Computed values

Y₄PtGa₁₂ in Im3̄m, cubic was studied in r2SCAN, where its bulk modulus B equals 88 GPa.